Computed values

According to HSE06 on r2SCAN+rVV10 geometries, wurtzite AlN with Sc on 41.7% of the cation sites ((0001) film at +1% biaxial strain, one quasi-random Al28Sc20N48 cell, uniform polarization reversal through the layered hexagonal structure) (remark: not checked against measurements) has a polarization switching barrier of 113.4 meV per formula unit.
At the GGA-PBEsol level, rutile TiO2 ((111) film at 0% biaxial strain, space group I212121) (remark: not checked against measurements; its symmetry isn't settled) shows an elastic strain energy relative to the stress-free state of 0.0 meV per formula unit and an average in-plane normal stress (positive in tension) of 0.0 GPa.
According to RPBE//r2SCAN+rVV10, the reaction Li(Me2amd)* → Li vacancy + Li(Me2amd)(g) (Me2amd = N,N'-dimethylacetamidinate) at a top Li atom (originally bonded to 5 F) on (100) LiF (A = 1.18 nm² per surface cell) (remark: not checked against measurements) has an energy to desorb the etch product of 1.21 eV.
At the RPBE-D3//r2SCAN+rVV10 level, atomic S adsorbed on α-cristobalite SiO2(101) with 2.4 OSiMe3 and 2.4 OH per nm² (coverage 0.61 per nm², reacted: CH3S (with CH3 from the surface, on Si)) (remark: not checked against measurements; one of several forms of this termination; other products may be lower) shows an energy of reactive adsorption from the gas phase, negative for exothermic adsorption of -3.21 eV.